Crystal & Space group & Theory & Result & observed \\
\hline
Th & Fm-3m, No. 225 & DFT-r2SCAN & density 12.04 g/cm³; cohesive energy 5.94 eV/atom; states at Fermi level 1.155 per eV per atom & density = 11.72 g/cm³ (ccp), cohesive energy = 575 kJ/mol, or 5.96 eV per atom (enthalpy of formation of monatomic gas) \\
PdSBr & C2/m, No. 12 & optB86b-vdW & density 5.30 g/cm³; energy above competing phases 16 meV/atom & - \\
RbSb & P21/c, No. 14 & r2SCAN+rVV10 & density 4.16 g/cm³; energy above competing phases -44 meV/atom; cohesive energy 2.38 eV/atom & RbSb (phase not stated): density = 4.08 g/cm³ (X-ray) \\
V3Tc2F15 & R32, No. 155 & r2SCAN+U & density 3.44 g/cm³; energy above competing phases 28 meV/atom; states at Fermi level 0.19 per eV per atom & - \\
ZrCoAs & F-43m & DFT-PBE & density 7.51 g/cm³; energy above competing phases 11 meV/atom; cohesive energy 5.60 eV/atom & - \\
KSc2F7 & Cmmm, No. 65 & DFT-r2SCAN & density 3.12 g/cm³; energy above competing phases -23 meV/atom; cohesive energy 5.57 eV/atom & - \\
TlPtF3 & Pm-3m, No. 221 & DFT-r2SCAN & density 9.11 g/cm³; cohesive energy 3.44 eV/atom & - \\
Ti2WB6 & P6/mmm, No. 191 & DFT-r2SCAN & density 7.46 g/cm³; energy above competing phases 48 meV/atom; cohesive energy 6.87 eV/atom; states at Fermi level 0.27 per eV per atom & - \\
SmBi2O4Br & P4/mmm, No. 123 & r2SCAN+rVV10 & density 8.40 g/cm³; energy above competing phases -98 meV/atom & - \\
BP & Fm-3m & DFT-PBE & density 3.44 g/cm³; energy above competing phases 1063 meV/atom; cohesive energy 4.23 eV/atom; states at Fermi level 0.37 per eV per atom & BP (F-43m): cohesive energy = 229 kcal/mol (four-coordinate structure); BP (sphalerite, F-43m): density = 2.97 g/cm³ (theoretical (X-ray) density) \\
Sc5Pb3C & P63/mcm, No. 193 & DFT-PBE & density 7.24 g/cm³; cohesive energy 4.67 eV/atom; states at Fermi level 0.68 per eV per atom & - \\
RbFeVS4 & I-4, No. 82 & DFT-r2SCAN & density 2.93 g/cm³; energy above competing phases 34 meV/atom; cohesive energy 4.15 eV/atom & - \\
Sr(OCN)2 & Fdd2, No. 43 & DFT-PBE & density 2.65 g/cm³; energy above competing phases 108 meV/atom; cohesive energy 6.02 eV/atom & - \\
Cu2ZnTcO6 & Cmmm, No. 65 & DFT-r2SCAN & density 6.19 g/cm³; energy above competing phases 321 meV/atom; cohesive energy 4.19 eV/atom; states at Fermi level 0.26 per eV per atom & - \\
BaCa2F6 & P63/mcm, No. 193 & DFT-r2SCAN & density 3.28 g/cm³; energy above competing phases 112 meV/atom; cohesive energy 5.39 eV/atom & - \\
K4Cr3O6Br7 & P-1 & DFT-r2SCAN & density 3.11 g/cm³; energy above competing phases 137 meV/atom; cohesive energy 3.67 eV/atom & - \\
Be16C3N7 & R-3m, No. 166 & DFT-r2SCAN & density 2.59 g/cm³; energy above competing phases 79 meV/atom; cohesive energy 5.34 eV/atom; states at Fermi level 0.06 per eV per atom & - \\
Fe7As & Im-3m, No. 229 & DFT-r2SCAN & density 7.99 g/cm³; energy above competing phases 8 meV/atom; cohesive energy 4.47 eV/atom; states at Fermi level 0.42 per eV per atom & - \\
Ba2HgBi6 & Fm-3m & r2SCAN+rVV10 & density 9.18 g/cm³; cohesive energy 2.70 eV/atom; states at Fermi level 0.529 per eV per atom & - \\
SrCuIO6 & P2/m, No. 10 & DFT-r2SCAN & density 5.01 g/cm³; energy above competing phases 116 meV/atom; cohesive energy 3.74 eV/atom & - \\
Na2MnP & P4/nmm & DFT-r2SCAN & density 2.32 g/cm³; energy above competing phases 24 meV/atom; cohesive energy 2.70 eV/atom; states at Fermi level 0.19 per eV per atom & - \\
Ca3(CN2)Te2 & C2/m & DFT-r2SCAN & density 3.65 g/cm³; energy above competing phases 56 meV/atom; cohesive energy 4.92 eV/atom & - \\
LiCrVF6 & R3, No. 146 & DFT-r2SCAN & density 3.61 g/cm³; energy above competing phases 30 meV/atom; cohesive energy 4.77 eV/atom & - \\
LiAgO2 & C2/m & DFT-r2SCAN & density 5.61 g/cm³; energy above competing phases 43 meV/atom & - \\
SrB3PO8 & P212121, No. 19 & DFT-r2SCAN & density 3.55 g/cm³; energy above competing phases 32 meV/atom; cohesive energy 6.31 eV/atom & - \\
Li4CuAlS4 & I-42m, No. 121 & DFT-PBE & density 2.44 g/cm³; energy above competing phases 93 meV/atom; cohesive energy 3.62 eV/atom & - \\
SnSiS3 & P21/c & DFT-PBE & density 3.06 g/cm³; cohesive energy 3.93 eV/atom & - \\
TaMoCN & Pmm2, No. 25 & r2SCAN+rVV10 & density 11.94 g/cm³; energy above competing phases 19 meV/atom; cohesive energy 7.50 eV/atom; states at Fermi level 0.08 per eV per atom & - \\
scheelite-type CaMoO4 & I41/a, No. 88 & DFT-PBEsol & density 4.34 g/cm³ & density = 4.246 g/cm³ (powellite, single crystal) \\
Cs3Cl3F4 & I4/mcm & DFT-r2SCAN & density 3.61 g/cm³; cohesive energy 2.83 eV/atom & - \\
Bi3O4I & P4/mmm, No. 123 & r2SCAN+D4 & density 8.91 g/cm³; energy above competing phases 11 meV/atom & - \\
CsFe3(SeO3)2F6 & P-3m1, No. 164 & r2SCAN+U & density 4.03 g/cm³ & - \\